First-principles data

AgBS2 [P21, #4]
functional: PBEsol
ΔEf: -0.23 eV/atom

Fe7NiN2 [I4/mmm]
functional: PBEsol
ΔEf: -0.09 eV/atom

Nb2Ru2CN [Imm2, #44]
functional: r2SCAN
ΔEf: -0.24 eV/atom

Fr2ZnF5 [P4/mmm]
functional: r2SCAN
ΔEf: -2.47 eV/atom